Computed values

α-cristobalite SiO2(101) surface with a single-silanol density of 4.9 nm⁻², reaction O-AlMeCl* + OH → O-AlMe(OH)* + Cl (ligand's substitution by a radical; following O-H* + AlMe2Cl → O-AlMeCl* + CH4; the grafted Al is bonded to one O and one OH of the surface), 1.63 nm² surface cell; RPBE//r2SCAN+rVV10 (remark: not checked against measurements; no saddle was found); overall barrier (largest rise from any state to a later one, desorption included): 0.19 eV
inward migration of F at the NiAl(100) surface with Al termination, initial state: most stable surface site, final state: most stable subsurface site down to 2.15 Å, moving atom: the most weakly adsorbed of 3 F per cell (4.5 nm⁻²), others remain adsorbed; rev-vdW-DF2 (remark: not checked against measurements; metastable, as a structure with another adatom moved lies lower; the saddle leads to a state with another adatom moved); overall barrier (without zero-point energy): 4.30 eV; zero-point correction to the barrier: -0.02 eV; rate prefactor (300 °C): 5.8e+12 s⁻¹